Within r2SCAN meta-GGA, Sr3PbS4 in Pm-3m is found to have an enthalpy of formation of -2.0 eV/atom.
Cl1 Lu1 O4 Sb2 in P4/mmm was studied in PBEsol+D3 (remark: doubtful: it includes the strain energy of another functional's geometry), where its enthalpy of formation equals -2.1 eV/atom.
ordered GaSb0.75P0.25 in P-43m was studied in HSE06 hybrid DFT, where its enthalpy of formation equals -0.3 eV/atom.
Within HSE06 hybrid DFT, ordered PbHg0.5Zn1.5O3 in P3m1 is found to have an enthalpy of formation of -1.0 eV/atom.
Within PET-OMat-S (machine-learned potential), the Mo-Pt compound MoPt3 in P63/mmc is found to have an enthalpy of formation of -0.2 eV/atom.
Within r2SCAN meta-GGA, Cs3KAu2Bi2 in Pm is found to have an enthalpy of formation of -0.5 eV/atom.
Sr3Sc2O6 (strontium scandium oxide) in I4/mmm was studied in MS-B86bl (remark: doubtful: it includes the strain energy of another functional's geometry), where its enthalpy of formation equals -3.0 eV/atom.
In the lab, B1 K1 O2 (R-3c) shows a formation enthalpy of -2.543 eV/atom (298.15 K). B1 K1 O2 in I-42d was studied in SevenNet-0 (machine-learned potential), where its enthalpy of formation equals -2.1 eV/atom.
ordered InAs0.5Sb0.5 in Cm was studied in rSCAN (remark: doubtful: it includes the strain energy of another functional's geometry), where its enthalpy of formation equals -0.3 eV/atom.
BaLa2Se3 (barium lanthanum selenide) in P-3m1 was studied in DFT-LDA, where its enthalpy of formation equals -2.1 eV/atom.
Within DFT (PBEsol), SrCo2As2 in I4/mmm is found to have an enthalpy of formation of -0.6 eV/atom.
Within r2SCAN meta-GGA, the La-Y-Cd-Zn compound LaYCdZn in P4mm is found to have an enthalpy of formation of -0.4 eV/atom.
Within SevenNet-0 (machine-learned potential), TlCdFCl2 in P21/m (remark: doubtful: it includes the strain energy of another functional's geometry) is found to have an enthalpy of formation of -1.4 eV/atom.
Within r2SCAN+rVV10, Zr3ZnC in Pm-3m is found to have an enthalpy of formation of -0.5 eV/atom.
Within r2SCAN meta-GGA, CsScTe2 (cesium scandium telluride) in Ama2 is found to have an enthalpy of formation of -1.4 eV/atom.
Within HSE06 hybrid DFT, BaSrCuAs2 in Cmc21 is found to have an enthalpy of formation of -0.9 eV/atom.